Calculations on ordered Hg0.75Zn0.25S0.5Te0.5 in P3m1 ((0001) in-plane biaxial strain of +2.4%) with r²SCAN yield an E_strain of 8.374 meV per atom and a half-trace of the in-plane stress tensor (compression negative) of 1.881 GPa.

Calculations on HfTi2C in P63/mmc with r²SCAN yield an elastic stiffness coefficient c33 of 233.9 GPa, an elastic stiffness coefficient c44 of 56.30 GPa, an isotropic Poisson ratio (VRH) of 0.279, a polycrystalline longitudinal sound velocity of 5.500 km s⁻¹, an isotropic aggregate VS of 3.045 km s⁻¹ and a Debye temperature ΘD from the average sound velocity of 406.6 K.

Calculations on CdZn4S2Se3 in Imm2 (-1% biaxial strain in the (100) plane) with PBEsol yield a computed bandgap of 1.25 eV.

With AM05, we obtain for Rb2PtC6N6 in P-31m (on the lattice of K2PtC6N6) (remark: doubtful) a harmonic mean of the directional hole effective masses of 4.133 m_0.

With PBEsol, we obtain for In2Mg in I4/mmm ([110] axis strained uniaxially by +4.5%) a lowest zone-center optical phonon frequency (negative if imaginary) of 40.42 cm^-1.

With GW (G0W0@PBEsol), we obtain for C5H10N2O5 in C2/c (at 1 GPa) a computed bandgap of 7.83 eV.

Calculations on Pb2AgLiS3 in Cm with HSE12s+SOC yield a computed minimum direct energy gap of 1.764 eV and a harmonic mean of the directional hole effective masses of 0.600 m_0.

Calculations on Al5Cu2Ag2Co in Cm with PBEsol+DMFT yield a largest paramagnetic-state d-shell local moment at long times of 0.123 μ_B, a largest instantaneous d-shell magnetic moment of 1.317 μ_B and a mass enhancement factor of 1.132.